Simulation summary

Within r²SCAN, alpha-quartz-type GaAsO₄ is found to have an electron mass (in the ab plane) of 0.45 m_e and an electron mass (along c) of 0.41 m_e.

Ag4 K2 S3 (C2/m) was studied in r²SCAN, where its electron mass (along b) equals 0.24 m_e, its electron mass (at 16° from [10−1]) equals 0.37 m_e and its electron mass (at 9° from [101]) equals 0.51 m_e.